First-principles data

We ran rev-vdW-DF2 on the reaction SiH2Cl2* → SiH2Cl* + Cl* on Si-terminated TaSi2(10-12) and found that its Si-Cl distance in the transition state (breaking bond) is 2.61 Å, its magnitude of the transition state's imaginary frequency (rigid slab) is 134 cm-1, its net Bader charge on the adsorbate in the transition state is -1.00 e and its zero-point correction to the forward barrier is -0.02 eV.
When interstitial-type H defect in an electrode/dielectric/electrode stack of Pt(111) and amorphous HfO2 (1.9 Å from the outermost electrode layer at interface 1, areal density 9.9×10¹³ cm⁻²) is calculated with DFT (r2SCAN) (remark: one site in one model), the number of Bader electrons that the electrode gains from the defect is 0.45, the length of the H atom's shortest bond, to O is 0.990 Å and the Bader charge of the H atom is 0.56 e.
We ran hybrid DFT (HSE06) on F_O–v_O in alpha-aluminium oxide (charge 0, spin 1/2, about C1 symmetry, nucleus: Al with 4 O at 1.84 to 1.97 Å and 1 F at 2.07 Å, 2.62 Å from the atom with the most spin) (remark: the sign means little, as η is near 1) and found that its quadrupole coupling eQVzz/h of ²⁷Al is -11.2 MHz and its field-gradient asymmetry η is 0.92.
When an orthorhombic (Pca2_1) Hf0.5Zr0.5O2(001) ferroelectric capacitor with Ti-terminated TiN(111) electrodes at zero bias (8 cation planes thick, ordered alloy, rock-salt TiN strained to fit the film, abrupt single-domain model, polarization counted from cubic fluorite, with 1/2 F added for each outermost cation at its top interface, at the bottom electrode) is calculated with LDA on r²SCAN+rVV10 geometries (remark: the same calculation in r2SCAN+rVV10 missed its lab check; sensitive to spin; includes any change in the interface's bonding), the change in the electron barrier on polarization switching (pointing away from the electrode minus toward it) is 0.30 eV.
We ran r²SCAN+rVV10 on the etch step *Pt + *F → PtF(g) (the Pt is an adatom, and takes F from the terrace) on Pt(111) with 0.9 F per nm² on its terrace (1.07 nm² cell) (remark: another form of the site takes a further ligand with no barrier; its electronic state is in doubt; the open-shell product is less sure) and found that its zero-point correction to the reaction energy (to the separated products) is -0.03 eV.
We ran DFT (r2SCAN) on He trapped at a vacancy of Ni in NiSi (Pnma) (He next to 6 Si and 4 Ni) (remark: rough, from a coarse k-mesh) and found that its relaxation volume is 1.4 Å³.
When a Ga atom (bonded to 4 O; to 5 O without the defect; 3.48 Å from the defect) at an O vacancy (charge +2; the missing O was bonded to 1 In and 2 Ga; nearest metals Ga at 1.8 Å, Ga at 2.2 Å, In at 2.7 Å, Ga at 3.5 Å and Ga at 3.5 Å) in amorphous indium gallium oxide with an atomic In:Ga ratio of 1:2 is calculated with HSE06 on r²SCAN geometries (remark: such values missed their lab check; a learned potential made the glass; includes a lasting rearrangement of the glass; the sign means little, as η is near 1), the quadrupole coupling C_Q of ⁷¹Ga is -31.7 MHz.
We ran DFT (PBEsol) on S-alloyed anatase TiO2 with 1 S on the O sublattice per 8 formula units (stress-free, space group P1, the ideal anatase cell's axes a ≤ b) (remark: the same calculation in PBEsol on the r2SCAN+rVV10 structure missed its lab check; functionals give different space groups) and found that its optical permittivity along a is 6.88, its optical permittivity along b is 7.54 and its optical permittivity along c is 6.76.
We ran RPBE//rev-vdW-DF2 on AlHF2 adsorbed on the (110) facet of Al3Ti with Al as the terminating layer (remark: the same calculation in rev-vdW-DF2 missed its lab check on binding energies) and found that its harmonic free energy of adsorption at 10 Pa (200 °C) is -0.02 eV, its harmonic free energy of adsorption at 10 Pa (300 °C) is 0.24 eV and its harmonic free energy of adsorption at 10 Pa (400 °C) is 0.49 eV.
When the H⁻ + NO⁺ ion-pair channel of gas-phase HNO under electron impact is calculated with ωB97M-V//ωB97X-D3(BJ) (remark: not checked against measurements), the thermochemical threshold energy at 0 K is 10.57 eV.
When a rutile-based superlattice of TiO2 and SnO2 layered parallel to the (110) plane (2 then 1 cation planes per repeat, cell relaxed to zero stress and then held fixed, P2/m symmetry, axes referred to ideal rutile with a ≤ b, one domain, 0 K) is calculated with r²SCAN+rVV10 with PBEsol's Born charges and ε∞ (remark: this method missed its lab check; the rutile cell can't hold a distortion that may lower it; undoped rutile TiO2 comes out much too soft), the permittivity between fields of ±1 MV/cm (normal to the layers) is 32.9, the polarization induced by 1 MV/cm (normal to the layers) is 2.83 μC/cm² and the energy density stored at 1 MV/cm (normal to the layers) is 1.41 J/cm³.
When an In atom (bonded to 6 O; 3.72 Å from the defect) at interstitial H (charge -1; as H on metal; nearest metals In at 1.9 Å, In at 1.9 Å, In at 2.5 Å, In at 2.8 Å and Zn at 3.3 Å) in amorphous In-Ga-Zn oxide (In:Ga:Zn = 5:1:3) is calculated with HSE06 on r²SCAN geometries (remark: such values missed their lab check, which had only other elements; a learned potential made the glass; usually not the lowest form at this charge), the quadrupole coupling C_Q of ¹¹⁵In is -102 MHz.
We ran ωB97X-D3(BJ) on gaseous Mo(tBu)Cl5⁻ (doublet, rearranged, anion of: (tert-butyl)pentachloromolybdenum) (remark: lacks the spin-orbit correction) and found that its zero-point energy is 3.509 eV.
We ran DFT (PBEsol) on (Gd,Ge):HfO2, tetragonal P42/nmc, 12.5% Gd plus 6.25% Ge cation-site substitution with compensating vacancies on 3.12% of O sites (0 GPa, Hf26Gd4Ge2O62 quasirandom supercell, single configuration) (remark: the same calculation in r2SCAN+rVV10 missed its lab check; the tetragonal cell is distorted, and is tetragonal only on average) and found that its mean static permittivity (at fixed strain) is 33.8, its lowest principal static permittivity (at fixed strain) is 26.6, its middle principal static permittivity (at fixed strain) is 31.3 and its highest principal static permittivity (at fixed strain) is 43.6.
We ran HSE06 on r²SCAN geometries on an O atom (bonded to 1 In, 1 Ga and 1 Zn; 2.83 Å from the defect) at an O vacancy holding one H (charge +1; as H on metal; the missing O was bonded to 2 Ga and 1 Zn; nearest metals Ga at 1.7 Å, Ga at 1.8 Å, Zn at 3.4 Å, Ga at 3.9 Å and In at 3.9 Å) in amorphous InGaZnO4 of low density (5.24 g/cm³) (remark: such values missed their lab check; a learned potential made the glass) and found that its quadrupole coupling C_Q of ¹⁷O is 5.64 MHz.
We ran hybrid DFT (HSE06) on Si_C–v_C in cubic carbon (C) (Fd-3m, no. 227) (most favourable atomic arrangement for each defect charge) and found that its lowest principal value of the elastic dipole (positive if it expands the crystal) (charge 0) is -18.7 eV, its middle principal value of the elastic dipole (positive if it expands the crystal) (charge 0) is 23.3 eV and its highest principal value of the elastic dipole (positive if it expands the crystal) (charge 0) is 23.3 eV.
When orthorhombic Cd2Ba (Imma, no. 74) (crystal structure from r²SCAN, cell edges a, b, c in order of increasing length) is calculated with DFT (r2SCAN), the product ρλ of resistivity and mean free path (constant mean free path, along a) is 25.6 ×10⁻¹⁶ Ω m², the product ρλ of resistivity and mean free path (constant mean free path, along b) is 32.8 ×10⁻¹⁶ Ω m², the product ρλ of resistivity and mean free path (constant mean free path, along c) is 31.9 ×10⁻¹⁶ Ω m² and the product ρλ of resistivity and mean free path (constant mean free path, from the conductivity's mean over directions) is 29.7 ×10⁻¹⁶ Ω m².
When lithium diffusion via vacancies in trigonal tantalum heminitride (Ta2N) (P-31m, no. 162) (Ta-substitutional, in a pair with V_Ta, rich limits at Δμ_i = 0 or zero vacancy formation energy, whichever is reached first, without other compounds) is calculated with RPBE on r²SCAN geometries (remark: the same calculation in r2SCAN missed its lab check; diffusion in real samples may be far faster), the activation energy of diffusion with equilibrium vacancies (Ta-rich) is 5.43 eV and the activation energy of diffusion with equilibrium vacancies (N-rich) is 4.26 eV.
When Ir(CH3C(O)CHC(CH2)O) adsorbed on Al/Ir-terminated IrAl(110) is calculated with RPBE//rev-vdW-DF2 (remark: the same calculation in rev-vdW-DF2 missed its lab check), the formation energy (against Ir(s), CH4(g), H2O(g) and H2(g)) is 8.03 eV.
We ran PBEsol on HSE06 geometries on Cl_C–v_Si in 4H-carborundum (P63mc, no. 186) (4H polytype, charge +1, spin 1, on the hexagonal site of Si and the quasi-cubic site of C, about Cs symmetry, nucleus: Si with 4 C at 1.83 to 1.91 Å, 1.83 Å from the atom with the most spin, mean of 4 alike) and found that its net spin on the atom (in its Voronoi cell) is 0.014 electrons.
We ran PBEsol on r²SCAN+rVV10 geometries on rutile TiO2 with 1 N for O and 1 F for O in 8 formula units (lowest arrangement found, stress-free, space group Cm, the ideal rutile cell's axes a ≤ b) (remark: not checked against measurements) and found that its mean Born effective charge of N along a is -3.52 e, its mean Born effective charge of N along b is -3.52 e, its mean Born effective charge of N along c is -3.88 e, its mean Born effective charge of F along a is -1.73 e, its mean Born effective charge of F along b is -1.73 e and its mean Born effective charge of F along c is -2.05 e.
When an H atom (neighbours In at 1.83 Å (which has 3 O), In at 2.02 Å (5 O); nearest O at 2.70 and 2.71 Å) at an O vacancy holding one H (charge -1; as H on metal; the missing O was bonded to 2 In and 2 Zn; nearest metals In at 2.1 Å, Zn at 2.2 Å, Zn at 2.3 Å, In at 2.4 Å and In at 2.8 Å) in amorphous indium gallium zinc oxide with an atomic ratio of In:Ga:Zn = 4:2:3 is calculated with HSE06 on r²SCAN geometries (remark: such values missed their lab check, which had only other elements; a learned potential made the glass; it may ionize in a larger cell; metals trap two of the electrons, and in HSE06 such forms are almost never as stable as charge +1), the quadrupole coupling C_Q of ²H is 0.050 MHz and the field-gradient asymmetry η is 0.56.
We ran DFT (r2SCAN) on an O atom (bonded to 1 In and 3 Zn; 2.58 Å from the defect) at an O vacancy holding one H (charge -1; as H on metal; the missing O was bonded to 1 In, 1 Ga and 2 Zn; nearest metals In at 1.9 Å, Ga at 1.9 Å, Zn at 2.4 Å, Zn at 2.4 Å and Zn at 3.4 Å) in amorphous indium gallium zinc oxide with an atomic ratio of In:Ga:Zn = 2:1:3 (remark: such values missed their lab check; a learned potential made the glass; it may ionize in a larger cell; metals trap two of the electrons, and in HSE06 such forms are almost never as stable as charge +1; the sign means little, as η is near 1) and found that its quadrupole coupling C_Q of ¹⁷O is 1.61 MHz and its field-gradient asymmetry η is 0.96.
We ran PBE0-D3(BJ) on r²SCAN+rVV10 geometries on the reaction Si-O + CH3OH → Si-OCH3 + H-O of one molecule with one Si-O bond in carbon-doped oxide (SiCOH) with two CH3 for every three Si (amorphous Si27C18O45H54 model) (site selected as typical, Si–O distance 1.62 Å, first shell of 3 O and 1 C for the attacked Si and 2 Si for the leaving O, Si–O–Si = 150°) (remark: the same calculation in r2SCAN+rVV10 missed its lab check on reaction energies; the glass is a bond-switching model) and found that its reaction energy (from the free gas and the empty glass, negative if favourable) is 0.23 eV.
When the third transition state in the aqueous cleavage of the Si-O bond of Si(NH2)2(OH)-OSiH3 (a cluster model of silicon oxynitride) by water (3 further explicit waters, in pure water, associative path; at this point: Si-O forms and H transfer) is calculated with B3LYP-D4/C-PCM, the Si-O distance (bond to the leaving group) is 1.676 Å, the magnitude of the imaginary frequency is 131 cm-1, the Si-O distance (forming bond) is 2.429 Å and the angle between the forming bond and the bond to the leaving group is 175 degrees.
We ran HSE06-D3(BJ)//r²SCAN+rVV10 on the reaction MoF6 → MoF5* + F* (opening one of the surface's Si-N bonds) on amorphous Si2N2O slab bearing NH2 (1.7 nm⁻²), OH (3.4 nm⁻²) and NH (3.4 nm⁻²) (1.18 nm² periodic slab model) (remark: r2SCAN+rVV10 missed its lab check on barriers; a higher saddle may lie on the way; includes a surface proton's move; its edge-sharing tetrahedra may be unusually reactive; one patch of a glass that a learned potential made; the slab has a lower form) and found that its activation barrier (from the adsorbed state) is 1.68 eV.
When a vacancy of N next to interstitial H in beta-Si3N4 (P63/m) (charge -1, spin 1/2, on the N site with 3 Si at a mean 1.74 Å, about C1 symmetry, nucleus: Si with 1 H at 1.58 Å and 3 N at 1.74 to 1.77 Å, with the most spin) is calculated with hybrid DFT (HSE06) (remark: this charge is never the stable one; the isotropic part lacks core polarization), the isotropic ²⁹Si hyperfine coupling a is -525 MHz and the axial ²⁹Si hyperfine coupling b (A∥ = a + 2b) is -32.1 MHz.
When an O atom (bonded to 1 Ga and 2 Zn at 1.81 to 1.94 Å) in amorphous In-Ga-Zn oxide (In:Ga:Zn = 1:3:6) (defect-free, quenched sample 4) is calculated with HSE06 on r²SCAN geometries (remark: such values missed their lab check; a learned potential made the glass), the quadrupole coupling C_Q of ¹⁷O is 4.18 MHz.
We ran hybrid DFT (HSE06) on Al_Si–Zn_Si in diamond cubic elemental silicon (Fd-3m, no. 227) (charge 0, spin 1/2, about Cs symmetry, nucleus: Si with 3 Si at 2.34 to 2.37 Å and 1 Al at 2.41 Å, 4.52 Å from the atom with the most spin, mean of 2 alike) (remark: the cell is far too small for this state; the isotropic part lacks core polarization) and found that its principal ²⁹Si hyperfine value (smallest in size) is -0.52 MHz, its principal ²⁹Si hyperfine value (middle in size) is -0.54 MHz and its principal ²⁹Si hyperfine value (largest in size) is -11.0 MHz.
We ran DFT (LDA) on an antiparallel bilayer of SnS2 on H-MoTe2 in AbA CbA stacking (stacking sequence read from the bottom up, capital letters denote anions, lattice-matched by strain) (remark: not checked against measurements) and found that its valence band maximum relative to the vacuum above is -5.446 eV and its conduction band minimum relative to the vacuum above is -5.169 eV.
We ran DD-r²SCAN on the N_O defect in monoclinic hafnium dioxide (P21/c, no. 14) (O site, CN = 3 (Hf), d_avg = 2.08 Å, M = 1 μB (q = 0), 0 μB (q = -1), metastable at q = -1) (remark: one charge is never the lowest (negative U); such values missed their lab check) and found that its emission width at 0 K (electron capture at charge 0) is 0.53 eV.
We ran ωB97M-V//ωB97X-D3(BJ) on the SH + H⁺ + 2e⁻ channel in the electron ionization of gas-phase H2S (remark: not checked against measurements) and found that its thermochemical threshold energy at 0 K is 17.31 eV.